First-principles data

In-Ga-Zn oxide (amorphous, 3:2:1 metal atomic ratio), 12 non-hydroxyl O atoms (those within 4 Å of the defect) at interstitial H (charge -1; as a hydroxyl; nearest metals Ga at 2.3 Å, Ga at 2.6 Å, Zn at 2.6 Å, Ga at 2.7 Å and In at 2.9 Å) | r²SCAN (remark: not checked against measurements; a learned potential made the glass; it may ionize in a larger cell; metals trap two of the electrons, and in HSE06 such forms are almost never as stable as charge +1; without the cell's charged background, about 0.2 eV higher per unit of positive charge) | mean initial-state chemical shift in O 1s binding energy with respect to the same sites in the defect-free host -0.05 eV
InP (F-43m), Ti on In's site at the P core of the 30° Shockley partial, Burgers vector 1/6⟨112⟩, line along ⟨110⟩, glide plane (111), core structure: glide set, with its core atoms paired along the line, one defect per 16.7 Å of line | HSE06 on r2SCAN geometries (remark: not checked against measurements) | ground-state charge of the core-segregated defect with E_F at the middle of the band gap 0.00 e | equilibrium charge state q in the bulk for E_F = E_VBM + E_g/2 0.00 e | core-site defect level (0/-1) above bulk E_v 1.16 eV | Fermi level above the bulk VBM at which the defect in the bulk changes between charge states +1 and 0 0.59 eV
non-crystalline In-Zn oxide of metal composition In:Zn = 1:3, metal atom (of those within 4 Å) whose 1s level changes most at interstitial H (charge +1) | r2SCAN ΔSCF (remark: not checked against measurements; a learned potential made the glass; without the cell's charged background, about 0.2 eV higher per unit of positive charge; some sites include a lasting rearrangement of the glass) | In 3d BE shift vs. the defect-free film's In mean (average of 6 In sites) 0.19 eV | min. ΔBE(In 3d) (6 In sites, vs. mean In BE of the defect-free film) -0.23 eV | In 3d core-level binding energy shift relative to the In average in the defect-free film (maximum over 6 sites where the atom is In) 0.40 eV | In 3d XPS binding-energy shift from the element's average in the defect-free film (mean over the 3 sites 5-fold coordinated by O) 0.20 eV | In 3d XPS binding-energy shift from the element's average in the defect-free film (mean over the 3 sites 6-fold coordinated by O) 0.17 eV | Zn 2p BE shift vs. the defect-free film's Zn mean (average of 25 Zn sites) 0.24 eV
non-crystalline In-Zn oxide of metal composition In:Zn = 1:5, O atom (bonded to 2 In and 2 Zn; 3.45 Å from the defect) at an O vacancy (charge +2; the missing O was bonded to 1 In and 3 Zn; nearest metals Zn at 2.0 Å, Zn at 2.2 Å, Zn at 2.5 Å, In at 2.6 Å and In at 3.3 Å) | r²SCAN (remark: not checked against measurements; a learned potential made the glass; without the cell's charged background, about 0.2 eV higher per unit of positive charge; with the core hole its sign may differ) | initial-state O 1s core-level binding energy shift relative to the O average in the defect-free film 0.08 eV | initial-state O 1s core-level shift (CLS) from the same atom's binding energy in the pristine structure -0.17 eV
β-silicon nitride, complex formed by a hafnium dopant on a silicon site and a nitrogen vacancy (HfSi–VN), charge 0, spin 1/2, on the N site with 3 Si at a mean 1.73 Å, about Cs symmetry, nucleus: N with 2 Si at 1.71 Å and 1 Hf at 2.07 Å, 2.07 Å from the atom with the most spin | PBEsol on HSE06 geometries | isotropic part of the nitrogen-14 hyperfine tensor 0.14 MHz | nitrogen-14 anisotropic hyperfine parameter (A∥ − a)/2 2.52 MHz | spin-up minus spin-down electron count in the atom's Voronoi cell 0.057 electrons
(2×1) dimer reconstruction of silicon (100) bearing one chemisorbed hydrogen atom on each dimer atom, reaction Si-H* + Mg(EtCp)2 → Si-Mg(EtCp)* + EtCpH (ligand exchange on a hydrogen-ended surface), A_cell = 1.18 nm² | r2SCAN+rVV10 (remark: its k-points omit Γ, so the gap may be too wide) | E_HOMO (slab, vs. vacuum, before reaction) -5.26 eV | position of the initial slab's lowest empty electronic state relative to E_vac -3.56 eV | slab HOMO energy vs. vacuum after reaction (any gas-phase product removed) -4.89 eV
α-alumina, complex formed by a gallium dopant on an aluminum site and a zinc dopant on an aluminum site (GaAl–ZnAl), charge +1, spin 1, about C1 symmetry, nucleus: O with 2 Al at 1.85 to 1.94 Å, 1 Zn at 1.92 Å and 1 Ga at 2.08 Å, 2.86 Å from the atom with the most spin | HSE06 (remark: HSE06, which gave the structure, may spread the hole too far) | ¹⁷O isotropic hyperfine coupling constant -11.1 MHz | ¹⁷O dipolar hyperfine coupling T (A∥ = a_iso + 2T) -16.6 MHz | ¹⁷O quadrupolar coupling constant C_Q -5.37 MHz | EFG asymmetry parameter η 0.54 | spin-up minus spin-down electron count in the atom's Voronoi cell 0.199 electrons | s contribution to the site's PAW-sphere spin magnetisation 0.004 electrons
Ni2Al3 (P-3m1, #164), V_Ni–Br complex, Br neighboring 7 Al, incl. Ni vacancy formation, μ_Br from Br2(g), μ_Ni from pure Ni | PBEsol on rescaled r2SCAN geometries (remark: not checked against measurements) | dissolution energy neglecting zero-point vibrations 3.57 eV | ΔE_sol (with r2SCAN ZPE correction) 3.59 eV
gas-phase dissociative ionization e⁻ + AsH(NEt2)2 → AsH(NEt2)⁺ + NEt2 + 2 e⁻ | ωB97M-V//ωB97X-D3(BJ) (remark: not checked against measurements) | 0 K thermochemical threshold energy 8.80 eV
Fe_4/ML-WS2 (ML = monolayer), lowest in energy among the flat-lying isomers | r2SCAN+rVV10 (remark: the flat form isn't level) | shortest Fe-Fe bond length in the cluster 2.29 Å | d_min(S_surf) 2.21 Å | net atomic charge summed over the cluster, Bader method 1.14 e | net Hirshfeld spin moment of the cluster 12.1 Bohr magnetons | adhesion energy relative to the free cluster frozen in its supported geometry (positive = bound) 2.74 eV
aqueous conversion of [Ca(C3H3O4)(H2O)6]⁺ (dodecahedral, singlet, ligand bound by 2 carboxyl O, protonated at carboxyl O) to [Ca(C3H3O4)(H2O)7]⁺ (dodecahedral, singlet, ligand bound by 1 carboxyl O, protonated at carboxyl O), balanced by liquid water; ligand, in any protonation state: malonate | LC-ωPBE-D3(BJ)/SMD//B3LYP-D4 with no outer waters (remark: not checked against measurements) | standard Gibbs energy change at 25 °C 34.6 kJ/mol
α-cristobalite SiO2(101) terminated by 4.9 non-geminal single silanol groups per nm², reaction O-H* + Co(EtCp)2 → O-Co(EtCp)* + EtCpH (first ligand exchange), in-plane supercell area 1.63 nm² | transition-state theory on r2SCAN+rVV10 (remark: this method missed its lab check on barriers; a spin crossing wasn't calculated; the products lie above the transition state) | log10[k(100 °C)/s⁻¹], starting from the adsorbed state -2.8 | log10[k(200 °C)/s⁻¹], starting from the adsorbed state 0.5 | log10[k(300 °C)/s⁻¹], starting from the adsorbed state 2.6 | log10[k(400 °C)/s⁻¹], starting from the adsorbed state 4.1
ordinary Si-Si bond with an additional fluorine atom close to the interface between SiO2 and fully relaxed Si0.5Ge0.5(001), 0.7 Å from interface 2 on the Si0.5Ge0.5 side | HSE06 (remark: one site in one model; not checked against measurements) | F binding energy (positive if bound) relative to interstitial F 8.8 Å into Si0.5Ge0.5, Fermi level at the Si0.5Ge0.5 VBM 0.85 eV
cubic gallium antimonide, antimony vacancy (VSb), charge -1, atom: Ga with 3 Sb at 2.71 to 2.96 Å and 1 Ga at 2.84 Å, 2.1 Å from the defect | HSE06 ΔSCF on r2SCAN geometries (remark: such values missed their lab check, which had only other elements; metastable, as the same atoms form a lower defect; one k-point can split like atoms by about 0.3 eV) | Ga 2p core-level shift relative to the perfect crystal -0.22 eV
Pt(111), with a quarter layer of O in fcc hollows (2×2), C atom (in C9H15Pt; bonded to 3 H and Pt; 5.1 Å above the adsorbate-free surface's top heavy atom) of the adsorbed product of the step Pt(MeCp)Me3 → C9H15Pt* + H* (Pt(MeCp)Me3 dissociates at a C-H bond of the ring's methyl), coverage 0.94 per nm² | r2SCAN ΔSCF on r2SCAN+rVV10 geometries (remark: not checked against measurements; the program warned about the relaxation's electronic state; the product may have lower forms) | initial-state part of the C 1s shift (relative to C bonded to 3 H and Pt in gaseous Pt(MeCp)Me3, after adding the adsorbate-free surface's work function) 2.50 eV
bare tetragonal SrTiO3(001), TiO2-ended, ordered monolayer of the phosphonic acid C4H11O3P (R-PO(OH)2 → RPO3H* + H*, R = butyl, H* on a surface anion), molecular coverage 2.2 nm⁻², 2 per periodic cell | rev-vdW-DF2 (remark: not checked against measurements) | reaction energy per molecule relative to the uncoated surface and gas-phase molecules (negative = favorable) -3.36 eV | area-normalized reaction energy with respect to the uncoated substrate and the vapor (negative values favorable) -7.4 eV/nm²
diffusion of O toward the bulk at the stepped Rh(211) surface, initial state: most stable subsurface site down to 2.15 Å, final state: most stable site 2.15–4.3 Å deep, moving atom: the most weakly adsorbed of 4 O per cell (5.6 nm⁻²), others remain adsorbed | rev-vdW-DF2 + harmonic transition-state theory (remark: not checked against measurements) | log₁₀(k/s⁻¹) at 200 °C -7.7 | log₁₀(k/s⁻¹) at 300 °C -4.1 | log₁₀(k/s⁻¹) at 400 °C -1.5
hexagonal lanthanum oxide, complex formed by a nitrogen dopant on an oxygen site and a silicon dopant on a lanthanum site (NO–SiLa), charge +1, spin 1/2, on the O site with 6 La at a mean 2.73 Å, about Cs symmetry, nucleus: La with 6 O at 2.35 to 2.88 Å and 1 N at 2.75 Å, 2.75 Å from the atom with the most spin, mean of 2 alike | PBEsol on HSE06 geometries (remark: this charge is never the stable one) | spin-up minus spin-down electron count in the atom's Voronoi cell -0.002 electrons
amorphous In2O3 (a-In2O3), O atom (bonded to 3 In; 3.36 Å from the defect) at interstitial H (charge +1; as a hydroxyl; nearest metals In at 2.4 Å, In at 2.7 Å, In at 2.8 Å, In at 2.9 Å and In at 3.7 Å) | r²SCAN (remark: such values missed their lab check; a learned potential made the glass) | ¹⁷O quadrupolar coupling constant C_Q 3.64 MHz | EFG asymmetry parameter η 0.30
InAlP2 (P-4m2) with 3.12% O substitution for P (6.8×10²⁰ cm⁻³), long-range-ordered alloy, regularly spaced neutral dopants, constrained to the pristine r2SCAN cell, no SO coupling | TASK on r2SCAN geometries (remark: not checked against measurements; other states lie between the host-like edges; the band edge that is followed isn't the host's outermost in this method) | theoretical doped-minus-undoped band gap difference using the host-like band edges 0.141 eV
non-crystalline In-Ga oxide of metal composition In:Ga = 2:1, O atom (neighbours In at 2.09 Å (which has 6 O), In at 2.19 Å (6 O), In at 2.20 Å (6 O), In at 2.30 Å (5 O); 2.88 Å from the defect) at an O vacancy (charge +2; the missing O was bonded to 4 In; nearest metals In at 1.8 Å, In at 2.3 Å, In at 2.5 Å, In at 2.8 Å and Ga at 3.5 Å) | r2SCAN ΔSCF (remark: not checked against measurements; a learned potential made the glass; includes a lasting rearrangement of the glass; without the cell's charged background, about 0.2 eV higher per unit of positive charge) | O 1s core-level shift (CLS) from the mean O binding energy in the pristine film 0.26 eV
short-circuited ZrN(111)/Zn0.67Mg0.33O(0001)/ZrN(111) capacitor with a wurtzite film and N-terminated electrodes, monodomain ordered-alloy ferroelectric (zigzag minority-cation chains) 8 cation layers thick, B1 ZrN constrained to its in-plane lattice, abrupt interfaces | r2SCAN+rVV10 (remark: not checked against measurements) | algebraically smaller principal strain of the electrode made commensurate with the film (compression negative) 0.0 % | highest eigenvalue of the in-plane strain tensor of the electrode matched to the film (tension positive) 0.1 %
W on Se's site in free-standing monolayer 2H-MoSe2 | HSE06 (remark: such values missed their lab check) | trap level E_t − E_v (2+/+) -0.32 eV | trap depth E_c − E_t (2+/+) 2.30 eV | defect level ε(+2/+1) with respect to the vacuum level -6.04 eV | trap level E_t − E_v (+/0) 0.69 eV | trap depth E_c − E_t (+/0) 1.29 eV | defect level ε(+1/0) with respect to the vacuum level -5.03 eV
aqueous cleavage of the Ti-N bond of Ti(OH)3-NHTi(OH)3 (a cluster model of the oxidised surface of a nitride of Ti) by water (helped by NH3), microsolvated by 3 additional H2O, c(etchant) = 1 mol/L, bond hydrolysis | LC-ωPBE-D3(BJ)/SMD//B3LYP-D4 (remark: this method missed its lab check; includes the metal's uptake of water; the metal may hold too few waters; forms with a further bridge, which can be much lower, were left out) | Gibbs free energy of activation for Ti–N bond cleavage at 25 °C relative to the separated reactants -16.0 kJ/mol